Simulation summary

| Formula | Symmetry | System | Functional | Remark | Result |
|---|---|---|---|---|---|
| MgLa2Y | P4mm | - | r2SCAN | - | lattice constant a 3.779 Å; lattice constant c 9.185 Å |
| K2VBr6 | C2/m | - | r²SCAN+SOC | - | largest spin moment on one atom 1.098 μB; largest orbital moment on one atom, in size 0.057 μB |
| LaZnAsN | R3m | (11-20) surface, 4.0 Å film | AM05 | - | work function 3.66 eV |
| Y3PdAl5 | P-62m | (10-10) surface, 18.1 Å film | r2SCAN | - | mean distance to the nearest neighbour 2.779 Å; distance between the film's outermost nuclei 16.94 Å; shortest distance between two atoms 2.683 Å |
| Sr2PdAg (110) surface | P4/mmm | film 7.9 angstroms in thickness | HSE06 | doubtful | density of states within about 0.2 eV of the Fermi level 0.389 states/eV per atom |
| Co2Ru4Ni6Cu3 | C2/m | - | PBEsol | - | mean distance from Co to its 12 nearest neighbours 2.530 Å; mean distance from Ru to its 12 nearest neighbours 2.539 Å |
| La2Cu2O5 (100) surface | Pbam | film 5.4 angstroms in thickness | HSE03 | - | calculated band gap 0.00 eV |
| ordered Hf0.6Zr0.4Se1.2Te0.8 | P3m1 | Sn_Zr (site 1 of 2), 1 in every 6 substituted | PET-OMat-S (machine-learned potential) | doubtful: it includes the strain energy of another functional's geometry | substitution energy 3.07 eV |
| SrAgIn2Sn (100) surface | I4mm | film 4.6 angstroms in thickness | HSE06 | - | work function 3.88 eV |
| Y6PdCu5 | Cmmm | Pt_Cu (site 2 of 3), 1 in every 15 substituted | BEEF-vdW | - | density of states within about 0.4 eV of the Fermi level 0.722 states/eV per atom |
| VH4O2Cl2 | C2/m | - | r2SCAN | not the ground state | lattice constant a 7.241 Å; lattice constant b 8.786 Å; lattice constant c 3.628 Å |
| bcc vanadium | - | Co_V, 1 in every 32 substituted | r2SCAN | - | lattice constant a 2.972 Å; mean distance from the doped site to its 8 nearest neighbours 2.550 Å; change in volume per atom -1.105 % |
| Ta2NbW2Mo4 (100) surface | C2/m | film 6.4 angstroms in thickness | PBEsol | - | density of states within about 0.2 eV of the Fermi level 0.978 states/eV per atom |
| PtTiNb2S8 | P3m1 | - | HSE06+D3(BJ) | - | density of states within about 0.4 eV of the Fermi level 0.304 states/eV per atom |
| RhTeBr | P21/m | 2D sheet, number of layers: 4 | rVV10 | - | cleavage energy 0.41 J/m2 |
| TiRh3 | Pm-3m | - | LDA | - | density of states within about 0.4 eV of the Fermi level 0.917 states/eV per atom |